diamond cubic silicon [Fd-3m], substitutional Re by DD-RSH-CAM => zero phonon line (electron capture at charge 0) 0.66 eV
hexagonal gallium nitride, vanadium atom occupying a Ga lattice site by DD-RSH-CAM (remark: this method missed its lab check on levels) => zero phonon line (electron capture at charge +1) 1.94 eV, relaxation energy (electron capture at charge +1) 0.78 eV, mean phonon energy (electron capture at charge +1) 91 meV, lower bound on the Huang Rhys factor (electron capture at charge +1) 8.5, classical barrier to nonradiative capture (electron capture at charge +1) 0.44 eV, emission peak if radiative (electron capture at charge +1) 1.17 eV
hafnium oxide [P42/nmc], Fe interstitial by DD-RSH-CAM (remark: a lower state may be missing; this method missed its lab check on levels) => zero phonon line (electron capture at charge +3) 3.71 eV, relaxation energy (electron capture at charge +3) 1.52 eV, mean phonon energy (electron capture at charge +3) 66 meV, lower bound on the Huang Rhys factor (electron capture at charge +3) 23.2, classical barrier to nonradiative capture (electron capture at charge +3) 0.79 eV, emission peak if radiative (electron capture at charge +3) 2.19 eV
AlSb [F-43m], Ta on Al's site by r2SCAN+rVV10 with HSE06 band edges => zero phonon line (electron capture at charge +1) 1.30 eV, relaxation energy (electron capture at charge +1) 0.09 eV, emission width at 300 K (electron capture at charge +1) 0.16 eV
rhombohedral molybdenum disulfide, Sn atom occupying a S lattice site, 3a site, CN = 3 (Mo), d_avg = 2.40 Å by HSE06 => zero phonon line (electron capture at charge 0) 0.84 eV, relaxation energy (electron capture at charge 0) 0.13 eV, mean phonon energy (electron capture at charge 0) 23 meV, lower bound on the Huang Rhys factor (electron capture at charge 0) 5.8, classical barrier to nonradiative capture (electron capture at charge 0) 0.93 eV, emission peak if radiative (electron capture at charge 0) 0.70 eV
beta-gallium oxide [C2/m], N atom occupying an O lattice site, at the 4i position with 3 Ga nearest neighbours at 1.87 Å on average by HSE06 (remark: not checked against measurements) => zero phonon line (hole capture at charge -1) 2.98 eV, relaxation energy (hole capture at charge -1) 1.07 eV, mean phonon energy (hole capture at charge -1) 59 meV, lower bound on the Huang Rhys factor (hole capture at charge -1) 18.1, classical barrier to nonradiative capture (hole capture at charge -1) 0.85 eV, emission peak if radiative (hole capture at charge -1) 1.91 eV
3C-SiC [F-43m], interstitial N by DD-RSH-CAM (remark: a lower state may be missing; this method missed its lab check on levels) => zero phonon line (hole capture at charge 0) 1.29 eV, relaxation energy (hole capture at charge 0) 0.45 eV, mean phonon energy (hole capture at charge 0) 118 meV, lower bound on the Huang Rhys factor (hole capture at charge 0) 3.8, classical barrier to nonradiative capture (hole capture at charge 0) 0.40 eV, emission peak if radiative (hole capture at charge 0) 0.84 eV
anatase TiO2 [I41/amd], Gd on Ti's site by DD-RSH-CAM (remark: this method missed its lab check on levels) => zero phonon line (electron capture at charge 0) 2.84 eV, relaxation energy (electron capture at charge 0) 1.64 eV, mean phonon energy (electron capture at charge 0) 56 meV, lower bound on the Huang Rhys factor (electron capture at charge 0) 29.4, classical barrier to nonradiative capture (electron capture at charge 0) 0.22 eV, emission peak if radiative (electron capture at charge 0) 1.20 eV
B3 aluminum arsenide, Fe atom occupying an Al lattice site by r2SCAN with HSE06 band edges (remark: this method missed its lab check on levels) => zero phonon line (hole capture at charge -1) 1.24 eV, relaxation energy (hole capture at charge -1) 0.10 eV, emission width at 300 K (hole capture at charge -1) 0.17 eV
cubic Y2O3 [Ia-3], La on Y's site, on the 8a site with 6 O neighbours at a mean 2.28 Å by HSE06 (remark: the carriers may be the host's own; a charge may not be stable) => zero phonon line (hole capture at charge -1) 5.33 eV, relaxation energy (hole capture at charge -1) 1.22 eV, mean phonon energy (hole capture at charge -1) 51 meV, lower bound on the Huang Rhys factor (hole capture at charge -1) 24.2, classical barrier to nonradiative capture (hole capture at charge -1) 3.46 eV, emission peak if radiative (hole capture at charge -1) 4.11 eV
MgO [Fm-3m], S on O's site by HSE06 => zero phonon line (electron capture at charge +1) 5.91 eV, relaxation energy (electron capture at charge +1) 0.94 eV, mean phonon energy (electron capture at charge +1) 72 meV, lower bound on the Huang Rhys factor (electron capture at charge +1) 13.0, classical barrier to nonradiative capture (electron capture at charge +1) 6.60 eV, emission peak if radiative (electron capture at charge +1) 4.97 eV
zinc-blende indium phosphide [F-43m], Fe interstitial by r2SCAN+rVV10 with HSE06 band edges (remark: a lower state may be missing) => zero phonon line (electron capture at charge +2) 0.86 eV, relaxation energy (electron capture at charge +2) 0.17 eV, mean phonon energy (electron capture at charge +2) 26 meV, lower bound on the Huang Rhys factor (electron capture at charge +2) 6.3, classical barrier to nonradiative capture (electron capture at charge +2) 0.73 eV, emission width at 300 K (electron capture at charge +2) 0.23 eV